Calculated properties

Sc2MoAlGa2 (C2/m) | optB86b-vdW (remark: doubtful: it includes the strain energy of another functional's geometry) | energy of mixing from Sc2MoAl3 and Sc2MoGa3 in the R-3m structure -6.998 meV/atom